NbWIr6 [P-6m2], neutral Ir vacancy (site 2 of 2), 24-atom cell, from the pure elements by r²SCAN -> E<sub>f</sub> 2.68 eV
triclinic Nb<sub>3</sub>Te<sub>5</sub> [P1], neutral point defect V<sub>Te</sub> (site 8 of 10), Te-rich limit, 32-atom supercell by HSE06 (remark: doubtful: it includes the strain energy of another functional's geometry) -> E<sub>f</sub> 3.84 eV